Ti2HfCN2 in Imm2 by DFT-PBEsol => lowest zone-center optical phonon frequency (negative if imaginary) 191.2 1/cm, e-ph coupling constant 0.529, electron mean free path λ (300 K) 5.640 nm
Li2K2SeTe in #99 by r2SCAN+D3(BJ) => lowest zone-center optical phonon frequency (negative if imaginary) 81.75 1/cm, average high-frequency dielectric constant 3.955, polarization-averaged long-wavelength refractive index 1.989, optical birefringence (extraordinary minus ordinary) -0.053